Computed values

Crystal & Symmetry & Case & Theory & Remark & Result \\
\hline
SrBi$_{2}$S$_{4}$ & R-3m & - & N12-SX & - & calculated E$_{g}$^dir 1.935 eV \\
Ca$_{2}$Ag$_{2}$ZrSe$_{4}$S & Cm & - & MS0 & - & volume 23.6 Å^3/atom \\
Ni3Se4 & Fd-3m & - & LDA & - & mean density of states in a window of roughly ±0.4 eV centred on E$_{F}$ 0.657 states/eV per atom \\
ordered Hf$_{0.75}$Zr$_{0.25}$Se$_{1.75}$Te$_{0.25}$ & P3m1 & - & rev-vdW-DF2 & - & mean density of states in a window of roughly ±0.4 eV centred on E$_{F}$ 0.187 states/eV per atom \\
Cu$_{3}$HgZn & C2/c & - & r²SCAN & - & crystallographic density D$_{x}$ 11.00 g/cm^3; nearest-neighbor distance averaged over all atoms 2.606 Å; a-axis length 4.513 Å; lattice constant b 13.90 Å; unit-cell edge length c 4.520 Å; β (conventional cell) 103.6 ° \\
LiNbO3-type ZnGeO$_{3}$ & R3c & (11-20) in-plane biaxial strain of -0.8% & HSE & - & calculated band gap 3.75 eV \\
PuCo$_{3}$ & R-3m & - & rVV10 & doubtful & volume 14.5 Å^3/atom \\
Ir$_{2}$PtNi & Cmcm & - & WC & doubtful: it includes the strain energy of another functional's geometry & energy relative to the I-4m2 phase 88.78 meV atom⁻¹ \\